Simulation summary

Within r2SCAN + dilute-defect thermodynamics, Ni2 Si1 in No. 62 (Si-rich by 0.2 at.%) (remark: this method missed its lab check on diffusion in compounds) is found to have an effective activation energy of Ni vacancy diffusion along the c axis at 300 °C (formation + migration) of 1.15 eV, a total effective activation energy Qc for diffusion parallel to the c axis by the Si antisite/vacancy defect pair at 300 °C, sum of formation and migration terms of 1.12 eV, an apparent activation energy for diffusion parallel to c by the Ni interstitial mechanism at 300 °C, formation and migration energies combined of 4.49 eV and an apparent activation energy for diffusion parallel to c by the Si interstitial mechanism at 300 °C, formation and migration energies combined of 3.55 eV.